First-principles data

compound & case & functional & remark & result \\
\hline
hydrogen interstitial close to the amorphous La$_{2}$O$_{3}$/amorphous SiO$_{2}$ interface & 1.8 Å inside a-La$_{2}$O$_{3}$ from interface 2, coordinated by 1 O (q = +1) or 3 La (q = -1) & TASK & one site in one model; includes a wider rearrangement of the stack; not converged with the cell's size; the same calculation in HSE06 missed its lab check & ε(+1/-1) − E$_{VBM}$, a-La$_{2}$O$_{3}$ 2.25 eV \\
hydrogen interstitial close to the amorphous La$_{2}$O$_{3}$/amorphous HfO$_{2}$ interface & 6.3 Å inside a-La$_{2}$O$_{3}$ from interface 2, coordinated by 1 O (q = +1) or 4 La (q = -1) & HISS & one site in one model; a metastable level in HSE06; the H stays a proton, with its electrons on the stack's own atoms; the same calculation in HSE06 missed its lab check & ε(+1/0) − E$_{VBM}$, a-La$_{2}$O$_{3}$ 4.57 eV \\